| Crystal | Symmetry | System | Method | Remark | Result |
|---|---|---|---|---|---|
| B20 PdGa | - | - | PBEsol | - | D(E) averaged from about 0.2 eV below to about 0.2 eV above EF 0.269 states/eV per atom |
| ZrPd2Au | I4/mmm | - | r2SCAN | - | D(E) averaged from about 0.2 eV below to about 0.2 eV above EF 0.323 states/eV per atom; avg. Fermi velocity vF 6.030 10⁵ m/s |
| NpIrSn(10-10) surface | P-62m, no. 189 | 12.6 Å thin film | optPBE-vdW | - | D(E) averaged from about 0.2 eV below to about 0.2 eV above EF 1.860 states/eV per atom; spin polarisation in the vicinity of the Fermi level 72.99 %; largest atomic spin magnetic moment 3.720 Bohr magnetons |
| Zr4InC2S(11-20) surface | P-6m2, no. 187 | 6.7 Å thin film | r2SCAN | - | D(E) averaged from about 0.2 eV below to about 0.2 eV above EF 0.546 states/eV per atom |
| Ta2Co3Sn(10-10) surface | P6_3/mmc, no. 194 | 12.9 Å thin film | PBEsol | - | D(E) averaged from about 0.2 eV below to about 0.2 eV above EF 1.287 states/eV per atom |
| Mg3Ir2PdIn3(10-10) surface | P-62m, no. 189 | 6.6 Å thin film | r²SCAN+SOC | - | D(E) averaged from about 0.2 eV below to about 0.2 eV above EF 0.463 states/eV per atom |
| TiIn | Pmma | - | r2SCAN | - | D(E) averaged from about 0.2 eV below to about 0.2 eV above EF 0.985 states/eV per atom |
| AgSeO3 | P2_1/m, no. 11 | free-standing 2D crystal, 1-layer | vdW-DF2 | - | D(E) averaged from about 0.2 eV below to about 0.2 eV above EF 0.598 states/eV per atom |
| CoPtGe4 | R-3m, no. 166 | - | PBEsol | - | D(E) averaged from about 0.2 eV below to about 0.2 eV above EF 0.267 states/eV per atom; Hill-averaged shear modulus GH 34.79 GPa; polycrystalline Young's modulus (Hill) 96.25 GPa; elastic stiffness coefficient c11 183.3 GPa; elastic stiffness coefficient c12 108.6 GPa; elastic stiffness coefficient c13 116.6 GPa |
| Sc3BC3(110) surface | P4/mmm, no. 123 | 9.3 Å thin film | PBEsol | - | D(E) averaged from about 0.2 eV below to about 0.2 eV above EF 0.266 states/eV per atom |
| Y3GeTe2 | Immm, no. 71 | - | r2SCAN | - | D(E) averaged from about 0.2 eV below to about 0.2 eV above EF 0.320 states/eV per atom |
| RuRh4(10-11) surface | R-3m, no. 166 | 9.2 Å thin film | HSE06 | - | D(E) averaged from about 0.2 eV below to about 0.2 eV above EF 0.927 states/eV per atom |
| VNiGe(010) surface | Pnma, no. 62 | 3.6 Å thin film | HSEsol | - | D(E) averaged from about 0.2 eV below to about 0.2 eV above EF 0.340 states/eV per atom |
| L10 AuCu | P4/mmm | (101) surface, 11.1 Å film | HSE06 | - | D(E) averaged from about 0.2 eV below to about 0.2 eV above EF 0.225 states/eV per atom |
| PuCu2Si2(100) surface | I4/mmm, no. 139 | 3.9 Å thin film | PBEsol | not the ground state | D(E) averaged from about 0.2 eV below to about 0.2 eV above EF 2.049 states/eV per atom; spin polarisation in the vicinity of the Fermi level 79.08 %; largest atomic spin magnetic moment 5.000 Bohr magnetons |
| ScV2(110) surface | I4/mmm, no. 139 | 4.5 Å thin film | PBEsol | - | D(E) averaged from about 0.2 eV below to about 0.2 eV above EF 1.652 states/eV per atom |
| Mg3NiIn3Ge2 | P-62m, no. 189 | - | PBEsol | - | D(E) averaged from about 0.2 eV below to about 0.2 eV above EF 0.301 states/eV per atom; Hill-averaged shear modulus GH 19.77 GPa; polycrystalline Young's modulus (Hill) 53.83 GPa; elastic stiffness coefficient c11 87.54 GPa; elastic stiffness coefficient c12 50.75 GPa; elastic stiffness coefficient c13 56.01 GPa |
| CaFeNiAs2 | - | slab model of the (100) surface, about 8 Å thick, with bismuth in place of the outermost arsenic | HSE06 | - | D(E) averaged from about 0.2 eV below to about 0.2 eV above EF 0.268 states/eV per atom; spin polarisation in the vicinity of the Fermi level 2.68 %; largest atomic spin magnetic moment 3.031 Bohr magnetons |
| Mg2Pd(101) surface | I4/mcm, no. 140 | 10.5 Å thin film | HSE06 | - | D(E) averaged from about 0.2 eV below to about 0.2 eV above EF 0.352 states/eV per atom |
| Pt2Ni3Al5(101) surface | P4/mmm, no. 123 | 8.7 Å thin film | HSE06 | - | D(E) averaged from about 0.2 eV below to about 0.2 eV above EF 0.304 states/eV per atom |
| RuNi4 | Immm | (010) surface, 3.5 Å film | BEEF-vdW | - | D(E) averaged from about 0.2 eV below to about 0.2 eV above EF 1.692 states/eV per atom; spin polarisation in the vicinity of the Fermi level -38.86 %; largest atomic spin magnetic moment 0.608 Bohr magnetons |
| Fr3As(0001) surface | P6_3/mmc, no. 194 | 17.0 Å thin film | v2-sregTM | - | D(E) averaged from about 0.2 eV below to about 0.2 eV above EF 0.784 states/eV per atom |
| Pt3Te8(0001) surface | R-3, no. 148 | 10.8 Å thin film | r2SCAN | - | D(E) averaged from about 0.2 eV below to about 0.2 eV above EF 0.406 states/eV per atom |
| Ta4W | - | (100) film, about 7 Å thick ({210} on the underlying cubic axes), with Nb for the outermost Ta | HISS | - | D(E) averaged from about 0.2 eV below to about 0.2 eV above EF 0.715 states/eV per atom |
| Nb5Pd4Au(101) surface | P4/mmm, no. 123 | 11.1 Å thin film | r²SCAN+D3(BJ) | - | D(E) averaged from about 0.2 eV below to about 0.2 eV above EF 0.900 states/eV per atom |
| TaPd5Zn4(110) surface | P4/mmm, no. 123 | 8.0 Å thin film | r2SCAN | - | D(E) averaged from about 0.2 eV below to about 0.2 eV above EF 0.499 states/eV per atom |
| Mo2Ge3(001) surface | C2/m, no. 12 | 8.0 Å thin film | r2SCAN | - | D(E) averaged from about 0.2 eV below to about 0.2 eV above EF 0.771 states/eV per atom |
| V2CuGa | P21/m | - | PBEsol | - | D(E) averaged from about 0.2 eV below to about 0.2 eV above EF 0.617 states/eV per atom |
| ZrMoN2(010) surface | Pnma, no. 62 | 4.5 Å thin film | LDA | - | D(E) averaged from about 0.2 eV below to about 0.2 eV above EF 0.663 states/eV per atom |
| V5MoMn4(110) surface | P4/mmm, no. 123 | 8.1 Å thin film | r²SCAN+rVV10 | - | D(E) averaged from about 0.2 eV below to about 0.2 eV above EF 0.863 states/eV per atom |
| VSi2O6 | C2/c | (001) surface, 10.0 Å film | r²SCAN+rVV10 | - | D(E) averaged from about 0.2 eV below to about 0.2 eV above EF 0.201 states/eV per atom; spin polarisation in the vicinity of the Fermi level 100 %; largest atomic spin magnetic moment 1.311 Bohr magnetons |
| Mg2Hf2Ti | I4/mmm | (110) surface, 4.2 Å film | r²SCAN+SOC | - | D(E) averaged from about 0.2 eV below to about 0.2 eV above EF 1.125 states/eV per atom |